Computed values

| Compound | Symmetry | System | Functional | Result | expt. |
|---|---|---|---|---|---|
| Ta4Nb3C7 | R-3m | -1% biaxial strain in the (0001) plane | PET-OMat-S (machine-learned potential) | E_strained − E_unstrained 3.587 meV atom⁻¹; average in-plane stress (tensile positive) -5.180 GPa | - |
| ordered GaP0.5As0.5 | P-4m2 | biaxially strained by +1% in the (100) plane, cell otherwise fixed | GW (G0W0@PBE) | calculated direct band gap 1.698 eV | GaP0.5As0.5 (alloy, F-43m): smallest direct gap 2.04 eV (polycrystal, 1e+17 carriers per cm³, 300 K, electroreflectance) |